1. HfNbCoSi2 (space group C2/m), Ga substituting for Si (next to 3 Co, 4 Hf, 1 Nb and 1 Si), 1 in 12: DFT-PBEsol density of states within about 0.4 eV of the Fermi level 0.615 states/eV per atom
2. RuRh4Pt4 intermetallic (space group I4/mmm): DFT (r2SCAN) volume 14.4 Å³ per atom
3. Ca8As5P (space group I-4): r2SCAN+SOC density of states within about 0.4 eV of the Fermi level 0.640 states/eV per atom
4. Zr5In3 intermetallic (space group P6_3/mcm), neutral In vacancy, 32-site supercell, μ_In at the In-rich limit: hybrid DFT (HSE06) (remark: doubtful: it includes the strain energy of another functional's geometry) formation energy 3.10 eV
5. In2Al2SeS3 (space group Cm): hybrid DFT (HSE06) density of states within about 0.4 eV of the Fermi level 0.039 states/eV per atom
6. Ta8Nb (space group I4/mmm), (110) surface, 13.9 Å film: DFT-PBEsol work function 4.81 eV
7. AgCuIn2TeS3 (space group Cm): N12 energy of mixing from AgCuIn2S4 and AgCuIn2Te4 in the I-42m structure 25.17 meV/atom
8. Li2TaNbO6 (lithium tantalum niobium oxide) (space group Pmm2), S replacing O (next to 1 Nb), 1 of 18 replaced: HSE12s calculated widest gap near the Fermi level 2.520 eV, calculated gap between filled and empty levels 2.520 eV
9. BaAgBi intermetallic (space group P4/nmm), Mg replacing Ag, 1 of 8 replaced: DFT (r2SCAN) lattice constant a 5.096 Å, lattice constant c 7.734 Å, mean distance from the doped site to its 4 nearest neighbours 3.041 Å, change in volume per atom 0.765 %
10. Pb5STe4 (space group C2/m), (010) face, thickness t = 4.5 Å: hybrid DFT (HSE06) calculated smallest direct gap 1.659 eV
11. V2ReMoS8 (vanadium rhenium molybdenum sulfide) (space group Pmm2), neutral interstitial H atom, relative to the pure elements, supercell of 24 atoms: DFT (r2SCAN) (remark: doubtful: it includes the strain energy of another functional's geometry) formation energy 0.09 eV
12. Hf8C2N3 (space group C2/m): DFT (LDA) (remark: doubtful: it includes the strain energy of another functional's geometry) formation energy -1.43 eV per atom